Computed values

Calculations on the reaction CH3CH2OH* → CH2CH2OH* + H* on Ru(0001) precovered with 1.3 dmbd per nm² (1.59 nm² cell, dmbd: 2,3-dimethylbutadiene) with optB88-vdW//rev-vdW-DF2 (remark: the same calculation in rev-vdW-DF2 missed its lab check on clean surfaces' barriers) yield an intrinsic activation energy of the surface step, from the adsorbed reactant of 0.76 eV and a transition-state energy relative to the separately adsorbed products of 0.72 eV.

Calculations on the transformation of HF plus SiF3(NHSiF3) into SiF4 plus SiF3(NH2) under aqueous conditions (undissociated solutes at 1 mol L⁻¹ in pure water, no explicit solvent molecules) with r²SCAN-D4/SMD//B3LYP-D4 (remark: checked against only a few measurements; the continuum hydrates HF too weakly) yield a reaction Gibbs energy ΔrG at 25 °C of -68.7 kJ mol⁻¹.

Calculations on the reaction CH2* → CH* + H* on Al/Ru-terminated RuAl(110) with harmonic transition-state theory on rev-vdW-DF2 (remark: this method missed its lab check on barriers) yield a log10 of the forward rate constant in s⁻¹ at 200 °C of 11.9, a log10 of the forward rate constant in s⁻¹ at 300 °C of 12.1, a log10 of the forward rate constant in s⁻¹ at 400 °C of 12.3 and a log10 kb (s⁻¹ per site, unit coverages) at 300 °C of 5.4.

Calculations on a surface Ga atom (bonded to 5 O; 1.7 Å below the adsorbate-free surface's top heavy atom) beside the adsorbed product of the step TiCl4 → TiCl3* + Cl* on clean (010) surface of β-Ga2O3 (coverage = 0.73/nm2) with PBEsol ΔSCF on r²SCAN+rVV10 geometries (remark: its lab check passed, but had no case like this; the surface is metastable, as it has a lower form; its calibration, in a metal, may not carry over; the product may have lower forms) yield a Ga 2p3/2 core-level binding energy (CLBE, from the surface's pre-adsorption vacuum level, aligned to one measured peak) of 1123.61 eV.

With DD-r²SCAN, we obtain for C on O's site next to Y on Zr's site in monoclinic ZrO2 in P21/c (in its lowest form at each charge) (remark: the supercell may bias an open shell's anisotropy; not checked against measurements) a rate of change of formation energy with (001) in-plane biaxial tensile strain at charge 0 of -236 meV/% and a strain coefficient of the formation energy for uniaxial stress along [100], tension positive, charge state q = 0 of -112 meV/%.

With optB88-vdW//rev-vdW-DF2, we obtain for H2 adsorbate on the Si-terminated (011) surface of PtSi (axis setting b < a < c) precovered with 15.8 Si atoms per nm² (1.58 nm² surface supercell) (remark: the same calculation in rev-vdW-DF2 missed its lab check on clean surfaces; the search may have missed a lower arrangement of the layer) a ΔE_ads (negative for stable adsorption) of -0.09 eV.

Calculations on the reaction RhCp(CO)2* + O* → RhCp(CO)* + CO2* on Rh(211) precovered with 7.9 O per nm² (1.78 nm² surface supercell) with RPBE//rev-vdW-DF2 (remark: the layer rearranges into a higher form than its reference, and a lower one may exist; an adsorbate's ring lies on the surface, and has nearly left its metal; the barrier may be too low, as DFT didn't follow the whole path) yield an ETS − EIS, with the reactants adsorbed separately as the initial state of 1.32 eV.

With optB88-vdW//rev-vdW-DF2, we obtain for Al(N(CH3)2)Cl on the Al-terminated NiAl(100) surface (remark: the same calculation in rev-vdW-DF2 missed its lab check) an E_form (ref. Al(s), CH4(g), NH3(g), HCl(g), H2(g)) of -1.99 eV.